Calculated properties

- tetragonal Ge2 Ta1 V2 Zr1 (P4mm): r²SCAN ρ_calc 9.006 g/cm^3, nearest-neighbor distance averaged over all atoms 2.614 Å, a 3.644 Å, unit-cell edge length c 7.211 Å, average distance from Zr to its 5 nearest neighbors 2.714 Å
- MgZnS2 (P3m1), 3 + 3 superlattice: r2SCAN+rVV10 hole effective mass (harmonic mean over directions) 0.636 m₀